## Au-Zn-In compound Au2Zn2In (P4/mbm, No. 127)
r2SCAN results
bandgap calculated with spin–orbit coupling (SOC): 0.00 eV

## RhSb (P63/mmc)
HSE06 results
bandgap calculated with spin–orbit coupling (SOC): 0.00 eV

## Ba2PtAs2 (C2/m)
HSE06 results
bandgap calculated with spin–orbit coupling (SOC): 0.00 eV

## platinum bismuth antimonide PtBiSb (P213, No. 198)
HSE06 results
bandgap calculated with spin–orbit coupling (SOC): 0.00 eV

## HgSn3SbAs (P21/m)
HSE06 results
bandgap calculated with spin–orbit coupling (SOC): 0.00 eV

## VCoPt3 (C2/c)
r2SCAN results
bandgap calculated with spin–orbit coupling (SOC): 0.00 eV

## barium strontium tin arsenide Ba2SrSn2As4 (C2/m, No. 12)
HSE06 results
bandgap calculated with spin–orbit coupling (SOC): 0.00 eV

## Li4PaO5 (I4/m)
r2SCAN results
bandgap calculated with spin–orbit coupling (SOC): 0.00 eV

## Ca-Ir-Pt-Sn compound Ca2IrPt3Sn4 (P-4m2, No. 115)
r2SCAN results
bandgap calculated with spin–orbit coupling (SOC): 0.00 eV

## TlAg5Te4 (Immm)
HSE06 results
bandgap calculated with spin–orbit coupling (SOC): 0.00 eV

## GeSe3Sn (P-31m, No. 162)
HSE06 results
bandgap calculated with spin–orbit coupling (SOC): 0.00 eV

## zinc indium antimonide ZnInSb (Pnma, No. 62)
HSE06 results
bandgap calculated with spin–orbit coupling (SOC): 0.00 eV

## sodium palladium uranium sulfide Na2Pd2US4 (C2/m, No. 12)
r2SCAN results
bandgap calculated with spin–orbit coupling (SOC): 0.00 eV

## AsPt2Sb (P3m1, No. 156)
HSE06 results
bandgap calculated with spin–orbit coupling (SOC): 0.00 eV

## AsC2Hf4Se (P-6m2, No. 187)
r2SCAN results
bandgap calculated with spin–orbit coupling (SOC): 0.00 eV

## potassium plutonium oxide KPu2O7 (Cmmm, No. 65)
r2SCAN results
bandgap calculated with spin–orbit coupling (SOC): 0.00 eV